ordered Mg0.5Zn0.5S0.75Te0.25 in P3m1
functional: mBEEF
volume: 23.8 Å³ per atom